DFT results

AuIn₄Sb (112̄0) (R3̄m, no. 166) (4.6 Å film) was studied in DFT-r2SCAN, where its surface formation energy equals 0.47 J m⁻².

Within SevenNet-0 (machine-learned potential), a neutral arsenic vacancy (site 2 of 3) in Ca₂ScPd₃As₄ (P4̄m2, no. 115) (40-atom cell, from the pure elements) is found to have a formation enthalpy of -0.02 eV.

Within DFT-r2SCAN, Pb₂CdSeTe₂ (100) (C2/m, no. 12) (13.0 Å film) is found to have an electron affinity (EA) of 3.66 eV.

Within DFT-r2SCAN, Ba2Cu2Cr2TeS5 (Pm) is found to have a volumetric mass density of 4.954 g/cm3, a mean nearest-neighbour (NN) spacing of 2.522 Å, a unit cell dimension a of 8.326 Å, a cell length b of 3.882 Å, a c of 8.669 Å and an interaxial angle β in the conventional cell of 108.3 degrees.

A sheet of Hf5Se6Te4 was studied in DFT-PBEsol, where its unit cell dimension a equals 3.759 Å, its cell length b equals 16.46 Å and its thickness t measured between outermost atomic centres equals 3.852 Å.

Within r²SCAN+D3(BJ), scandium substituting for indium (site 2 of 2) in ordered In₀.₆Ga₀.₄N (I4̄m2, no. 119) (1 in 15) is found to have a calculated maximum gap around the Fermi energy of 0.678 eV and a calculated energy gap between occupied and unoccupied states of 0.678 eV.

Within DFT-PBEsol, SrSc₂In₃ (P4/mmm, no. 123) is found to have a density of electronic states g(E) within roughly 0.4 eV on either side of the Fermi level of 0.718 states/eV per atom.

A neutral silicon vacancy in BaAu₂GaSi (P4/nmm, no. 129) (30-atom cell) was studied in DFT-r2SCAN, where its average outward breathing displacement of the defect's nearest neighbours equals 0.395 Å and its maximum host-atom displacement Δr_max equals 0.460 Å.

Within PET-MAD-S 1.6+D3(BJ) (machine-learned potential), BaCaCdPAs (Cmc2₁, no. 36) is found to have a formation energy per atom of -1.18 eV per atom.

The (010) surface of TlCdSb (Pnma) (4.9 Å film) was studied in r²SCAN+SOC, where its electron affinity (EA) equals 3.66 eV.

Within DFT-PBEsol, Fe substituting for Sn in fluorite-type PtSn2 (Fm-3m) (1 in 16) is found to have a density of electronic states g(E) within roughly 0.4 eV on either side of the Fermi level of 0.413 states/eV per atom, a degree of spin polarisation around EF of -17.83 %, a total spin moment per cell of 3.584 μB and a largest atomic spin magnetic moment of 3.141 μB.

Within DFT (LDA), germanium substituting for lead (next to 5 S and 1 Se) in Pb₇SnS₆Se₂ (P1̄, no. 2) (1 in 14) (remark: doubtful: it includes the strain energy of another functional's geometry) is found to have an energy of substitution of 1.35 eV.

Within DFT-PBEsol, CrRu₂ (101̄0) (P6₃/mmc, no. 194) (14.2 Å film) is found to have a surface formation energy of 3.08 J m⁻².

Within DFT-r2SCAN, Ti₂FeIn (110) (P4/mmm, no. 123) (6.1 Å film) is found to have a work function of 4.37 eV.

Indium substituting for aluminum in Zr₃AlC₂ MAX phase (P6₃/mmc, no. 194) (1 in 6) was studied in DFT-r2SCAN, where its density of electronic states g(E) within roughly 0.4 eV on either side of the Fermi level equals 0.267 states/eV per atom.

Within DFT-HSE06, a neutral indium vacancy in InCrFBr₂ (P4/mmm, no. 123) (30-atom cell) is found to have a total spin moment per cell of 23 μB and a largest atomic spin magnetic moment of 3.260 μB.

Within HISS, CaCdPH (112̄0) (P6₃mc, no. 186) (10.5 Å film) is found to have a calculated direct band gap of 2.437 eV.

Within DFT-PBEsol, SnSi₈C (112̄0) (R3m, no. 160) (7.5 Å film) is found to have a mean nearest-neighbour (NN) spacing of 2.209 Å, a slab thickness between the outermost nuclei of 7.350 Å and a smallest interatomic separation of 1.806 Å.

Within DFT-r2SCAN, Ir4PtAl5 (P4/mmm) is found to have a unit cell dimension a of 2.935 Å and a c of 15.84 Å.

Within DFT-HSE06, a neutral lanthanum vacancy in Mg₆La₂Si₃ (P31m, no. 157) (66-atom cell) is found to have a density of electronic states g(E) within roughly 0.4 eV on either side of the Fermi level of 0.227 states/eV per atom.

Within DFT-PBEsol, CaMnRuGe₂ (I4̄m2, no. 119) is found to have a formation energy per atom of -0.45 eV per atom.

A neutral Sr vacancy (site 2 of 2) in Sr3Al2SnO9 (P-3m1) (45-atom cell, from the pure elements) was studied in rev-vdW-DF2 (remark: doubtful: it includes the strain energy of another functional's geometry), where its formation enthalpy equals 9.27 eV.

Sr₂AuCu (010) (P2₁/m, no. 11) (8.9 Å film) was studied in SOGGA, where its density of electronic states g(E) within roughly 0.2 eV on either side of the Fermi level equals 0.503 states/eV per atom.

Within DFT-HSE06, the (10-10) surface of Y6MnAs2 (P-62m) (13.5 Å film) (remark: doubtful) is found to have a work function of 2.95 eV.

RuRh5Al6 (Immm) was studied in MGGAC, where its calculated E_gap equals 0.00 eV.

Within DFT-PBEsol, ordered Hg₀.₂₅Zn₀.₇₅Te (010) (Cm, no. 8) (4.4 Å film) is found to have a surface formation energy of 0.23 J m⁻².

Within DFT (LDA), YIrSn (001) (Pnma, no. 62) (15.9 Å film) (remark: doubtful: it includes the strain energy of another functional's geometry) is found to have a surface formation energy of 1.72 J m⁻².

Bi₂OSF₂ (110) (Pmc2₁, no. 26) (6.9 Å film) was studied in DFT-PBEsol, where its electron affinity (EA) equals 3.99 eV.

Within DFT-PBEsol, ScRu₃Sn₂ (P3̄m1, no. 164) is found to have a C33 of 334.9 GPa, a C44 of 98.62 GPa, a νH of 0.278, a polycrystalline longitudinal sound velocity of 5.691 km s⁻¹, a S-wave velocity of the polycrystalline material of 3.157 km s⁻¹ and a Debye temperature from elastic constants of 415.5 K.

AlSbO₄ (aluminum antimonate) (Pnc2, no. 30) was studied in DFT-r2SCAN, where its effective mass of electrons equals 0.33 m₀.

Within DFT-PBEsol, niobium substituting for zirconium (site 2 of 2) in Hf₂Zr₃CrN₆ (P3̄m1, no. 164) (1 in 9) is found to have a unit cell dimension a of 3.173 Å, a c of 15.15 Å, a mean distance between the dopant and its 6 nearest neighbours of 2.242 Å and a relative variation of the volume per atom of -0.636 %.

Within DFT-HSE06, a (100)-oriented surface of In₃SbTe₂ (IST) (Immm, no. 71) (8.6 Å film) is found to have a calculated E_gap of 0.00 eV.